CsNbWN4 (P63) was studied in r2SCAN, where its calculated band gap E_g equals 1.77 eV.
Within r2SCAN, Ce2IrN3 (Immm) is found to have a theoretical density of 10.08 g/cm3, an atomisation energy per atom of 6.19 eV atom⁻¹ and a total density of states (TDOS) at E_F of 0.728 per eV per atom.